First-principles data

At the RPBE level, tantalum grain boundary diffusion in fcc rhodium at the Σ9 (221)[11̄0] symmetric tilt GB (remark: the same calculation in r2SCAN missed its lab check) shows a segregation energy relative to the most stable site in bulk Rh (negative = favourable) of -0.19 eV.